Calculations on Hg3SbBr2Cl (Pm) with r²SCAN+rVV10 yield a calculated energy gap of 0.71 eV.

With Boltzmann equation in the hybrid HSE06+D3, we obtain for tetradymite-type Sb2Te2Se (temperature: 300) (remark: k-mesh untested) a mean phonon thermal conductivity at room temperature from Boltzmann transport with the HSE06 hybrid functional of 2.36 W/(m·K), a HSE06-BTE phonon thermal conductivity at room temperature, minimised over all directions of 0.70 W/(m·K) and a ratio of largest to smallest principal lattice thermal conductivity at room temperature from the phonon Boltzmann equation at the HSE06 level of 4.55.